Simulation summary

With DFT (LDA), we obtain for Na2HCl in P4/mmm a median energy of optical transitions of 6.557 eV.
Calculations on Hf3Zr3N2 in R32 (at 9 GPa) with DFT (PBEsol) yield a V/N of 16.4 Å³ per atom.
Calculations on Cd4GeSiO8 in P2/m ((010) plane strained biaxially by +1.6%) with GLLB-SC yield an electron effective mass m* of 0.23 m0.
Calculations on Ni7Pd2 in P-62m with DFT (PBEsol) yield a c13 of 124.5 GPa, a c33 of 366.8 GPa, a c44 of 20.69 GPa, a largest atomic spin magnetic moment of 0.782 μB, a ν (Hill average) of 0.414 and a vL (polycrystal) of 5.135 km s⁻¹.
Calculations on carbon dioxide (CO2) in P4_2/mnm (under 8 GPa) with HSE06+D3 yield a photon energy at which the absorption coefficient reaches 10 μm⁻¹ of 9.520 eV, a reflectance (589 nm) of 5.331 %, a n(589 nm) of 1.600, an Im(ñ) at 589 nm of 0.000, a n(193 nm) of 1.750 and an Im(ñ) at 193 nm of 0.000. When CO2 (solid, Pa-3) at ambient pressure is measured, the refractive index is 1.41 (at 589 nm).
With hybrid DFT (HSE06), we obtain for Fe2MnPd in Fm-3m (remark: doubtful: the cells may be in different spin or electronic states, so their differences needn't come from the stated change) an E_f of 0.04 eV/atom.
Calculations on Ru6Ag6CuNi3 in Fmm2 (+4.5% [001]/[100] shear strain) with DFT (r2SCAN) yield an average DOS within approximately ±0.4 eV of the Fermi level of 0.973 states/eV per atom, a strain energy of 4.708 meV per atom and a shear stress τ of 2.325 GPa.
Calculations on CrTa4NbC6 in P2/m with DFT (PBEsol) yield a lowest zone-center optical phonon frequency (negative if imaginary) of 101.6 1/cm.
Calculations on Hf2Ti7C6 in P1 with hybrid DFT (HSE06) yield an average DOS within approximately ±0.4 eV of the Fermi level of 0.403 states/eV per atom.
With DFT (r2SCAN), we obtain for FeIr3 in P63/mmc (remark: not the ground state) a computed VBM–CBM gap of 0.00 eV.
Calculations on RhGe2 in Fm-3m with rSCAN yield an average DOS within approximately ±0.2 eV of the Fermi level of 0.381 states/eV per atom and an average Fermi velocity of 7.889 10⁵ m/s.
With AM05, we obtain for HfRhCoGa in F-43m (+3.6% [110]/[001] shear strain) a total magnetic moment per atom of 0.20 Bohr magnetons per atom.
With LAK, we obtain for Sc2ZrPd in P4/mmm ((001) plane strained biaxially by +0.5%) a computed VBM–CBM gap of 0.00 eV.
With DFT (LDA), we obtain for LaLuCl2Br4 in C2 (remark: doubtful: it includes the strain energy of another functional's geometry) an E_f of -2.26 eV/atom.
Calculations on Cd3Hg2Se3TeS in Cm with Stillinger-Weber (force field) (remark: without LO-TO splitting) yield a top zone-centre optical mode of 337 1/cm.
Calculations on La2STeH2 in P-3m1 with DFT (PBEsol) yield an a-axis lattice constant of 4.099 Å, a cell parameter along the c axis of 8.039 Å, a calculated density of 6.239 g/cc and a mean nearest-neighbor separation of 2.608 Å.